DFT results

| Compound | Symmetry | Case | measured | Method | Result |
|---|---|---|---|---|---|
| CuO | P4₂/mmc, tetragonal | temperature: 300 | CuO (C2/c): thermal conductivity 13.5 W/(m K) (298 K) | Boltzmann equation in PET-OMat, on a structure that the potential relaxed and DFT didn't | ratio of coherences' conductivity κC to total lattice thermal conductivity at 300 K (Boltzmann equation, machine-learned force field) 1.10 %; relative contribution of four-phonon processes to the scattering of heat-carrying modes at 300 K, from the Boltzmann transport equation with a machine-learned potential 9.4 %; cutoff MFP giving half of the total lattice thermal conductivity at 300 K by the BTE with a machine-learned force field 60.5 nm; aa component of the lattice thermal conductivity tensor at 300 K (phonon Boltzmann equation, ML interatomic potential) 29.50 W/m-K; lattice thermal conductivity along the b axis at 300 K from the Boltzmann transport equation with a machine-learning potential 29.50 W/m-K; c-axis κ_lat at 300 K from Boltzmann transport with a machine-learned force field 23.77 W/m-K |
| V₂NH | P-3m1, trigonal | - | - | r2SCAN | ρ(300 K) 23 μΩ cm |